Calculated properties

According to rev-vdW-DF2//r²SCAN+rVV10, MoCl5 adsorbed on GaN(0001) with OH on 3/4 of the top Ga atoms and H2O on the remaining 1/4 (non-dissociative adsorption, θ = 0.95 nm⁻²) (remark: not checked against measurements; the slab has an unscreened polarization field; the surface is metastable, as it has a lower form; at best metastable, as a reacted form is lower in r2SCAN+rVV10; a bond of the surface opens) has an adsorption energy, negative when adsorption is favourable of -1.55 eV.
According to rev-vdW-DF2, TaBr5 adsorbed on Si-terminated TaSi2(10-12) precovered with 6.5 Br per nm² (periodic surface cell of 1.53 square nanometres) (remark: this method missed its lab check on clean surfaces) has a surface binding energy of the adsorbate, E_b (negative if bound) of -0.48 eV.